crystal; symmetry; case; theory; result
ZnSnGePAs; P1; +2% biaxial strain in the (001) plane; optB88-vdW; D(E) averaged from about 0.2 eV below to about 0.2 eV above EF 0.034 states/eV per atom
Fe1 Ge2 Sc1 Zr1; C2/m; -; HSE03; D(E) averaged from about 0.2 eV below to about 0.2 eV above EF 0.492 states/eV per atom
Y6IrO12; R-3; -; LAK; net magnetization 0.16 Bohr magnetons per atom
C2 Os1 U2; I4/mmm; under biaxial strain of +1.2% in the (001) plane; PET-OMat-S (machine-learned potential); volume 15.1 Å³ per atom
Al5 As3 Se3; Pmm2; -; PBEsol; directionally averaged hole effective mass (harmonic mean) 0.849 m_0
Sc2PtGa; P4/mmm; -; MACE-MPA-0 (machine-learned potential); formation energy -0.92 eV per atom
CrCo7; P4/mmm; -; PBEsol+DMFT; "maximum dynamically screened moment of a d shell in the paramagnetic state 0.893 μ_B; maximum instantaneous local moment of a d shell 2.109 μ_B; quasiparticle mass enhancement 1.878"
In1 Ti1; P4/mmm; -; PBEsol; volume 18.6 Å³ per atom